- bare W(110) vs. a-SiO2 (4.1 OH/nm²), initial uptake of tricarbonyl(trimethylenemethane)ruthenium after the inhibitor acetic acid (100 Pa; a layer with a one-molecule gap in each cell wherever it stays), precursor gas at 10 Pa: transition-state theory on r²SCAN+rVV10 (no better than guessing on published processes) (remark: this method missed its lab check on sticking probabilities; first steps on ideal surfaces, not a film's selectivity; one patch of a glass that a learned potential made; the reference surface relaxed to a lower form; the slab has a lower form; this approach missed its lab check on selectivity; uptake on W(110) is rough) log10 of the uptake selectivity for W(110) over SiO2 (ratio of rates) at 150 °C -14.2